First-principles data

1. KAgCoBr₄ (potassium silver cobalt bromide) [I4̄]: r²SCAN+U+rVV10 hole mass (in the ab plane) 3.0 m_e, hole mass (along c) 2.5 m_e
2. Li3Tm2ScSe6 [C2/m]: DFT (r2SCAN) hole mass (normal to the ab plane) 0.52 m_e, hole mass (along b) 1.1 m_e, hole mass (along a) 1.1 m_e
3. ordered K₀.₅Na₁.₅AgSb [Pm]: r²SCAN+rVV10 hole mass (at 15° from [10−1]) 0.62 m_e, hole mass (along b) 0.75 m_e, hole mass (at 20° from [101]) 2.0 m_e
4. Bi₅O₇F [C2/m]: r²SCAN+rVV10 hole mass (along b) 1.1 m_e